crystal & case & theory & remark & result \\
\hline
brookite TiO2 with 2 Zn for Ti and 2 O vacancies in 8 formula units & lowest arrangement found, stress-free, space group P21 & r2SCAN+rVV10 & not checked against measurements; the brookite cell's phonons weren't tested & average Zn bond length 1.937 angstrom; effective co-ordination number of zinc 3.9; average Ti bond length 1.900 angstrom; effective co-ordination number of titanium 5.1 \\
(10-10)-plane 180° domain wall of wz-ZnSe & IDB*-type zigzag inversion domain boundary & r2SCAN+rVV10 & - & mean Zn bond length inside a domain 2.444 angstrom; Zn mean bond length (domain wall) 2.441 angstrom; Zn mean bond length (moving domain wall, transition state) 2.423 angstrom \\